Simulation summary

With r2SCAN+rVV10 with HSE06 band edges, we obtain for orthorhombic diniobium carbide (100) on top of β-BaCu4S3(010) (remark: this method failed a lab check: a barrier's change between two metals on one substrate) a Schottky barrier to the conduction band of -0.12 eV and a Schottky barrier to the valence band of 0.99 eV. With r2SCAN+rVV10 with HSE06 band edges, we obtain for orthorhombic scandium monogermanide (010) on top of orthorhombic AlInN2(010) [wurtzite (10-10)] (remark: this method failed a lab check: a barrier's change between two metals on one substrate) a Schottky barrier to the conduction band of 0.52 eV and a Schottky barrier to the valence band of 2.00 eV. With r2SCAN+rVV10 with HSE06 band edges, we obtain for cubic MgAg(110) on top of hexagonal silver cobalt oxide (10-14) (remark: this method failed a lab check: a barrier's change between two metals on one substrate) a Schottky barrier to the conduction band of 1.10 eV and a Schottky barrier to the valence band of 1.70 eV. Calculations on nickel(001) on layered boron nitride-structured boron nitride (0001) with r2SCAN+rVV10 with HSE06 band edges yield a Schottky barrier to the conduction band of 2.76 eV. With r2SCAN with HSE06 band edges, we obtain for a MgLa/CdZnTe2(001) Schottky junction (remark: this method failed its lab check) a Schottky barrier to the conduction band of -0.04 eV and a Schottky barrier to the valence band of 1.52 eV. Calculations on P6/mmm YSi2(10-10) on R-3m NaHoS2(10-14) with r2SCAN+rVV10 with HSE06 band edges (remark: this method failed a lab check: a barrier's change between two metals on one substrate; 4f levels left out) yield a Schottky barrier to the conduction band of 0.90 eV and a Schottky barrier to the valence band of 2.21 eV. Calculations on Im-3m W(110) on P-43m Cu3NbSe4(100) with r2SCAN+rVV10 with HSE06 band edges (remark: this method failed a lab check: a barrier's change between two metals on one substrate) yield a Schottky barrier to the conduction band of 1.10 eV and a Schottky barrier to the valence band of 1.05 eV. With r2SCAN with HSE06 band edges, we obtain for VPd2 on β-Ga2O3(010) (remark: this method failed its lab check) a Schottky barrier to the conduction band of 0.25 eV and a Schottky barrier to the valence band of 3.93 eV. Calculations on I4/mmm WSi2(110) on R-3 ZnTiO3(0001) with r2SCAN+rVV10 with HSE06 band edges (remark: this method failed a lab check: a barrier's change between two metals on one substrate) yield a Schottky barrier to the conduction band of 1.49 eV and a Schottky barrier to the valence band of 3.27 eV. Calculations on a V3Sb/O-terminated diamond(111) Schottky junction with r2SCAN with HSE06 band edges (remark: this method failed its lab check) yield a Schottky barrier to the conduction band of 3.34 eV and a Schottky barrier to the valence band of 1.96 eV. Calculations on a Ti0.6P0.4O2.2/4H-SiC stack with r2SCAN with hybrid band edges (remark: a learned potential made the glass; this method failed a lab check: barrier for electrons) yield a ΔEc (Ti0.6P0.4O2.2 minus 4H-SiC) of 0.804 eV. With r2SCAN with HSE06 band edges, we obtain for a vanadium monoboride/AlGaAs2(001) Schottky junction (remark: this method failed its lab check) a Schottky barrier to the conduction band of 0.94 eV and a Schottky barrier to the valence band of 0.80 eV.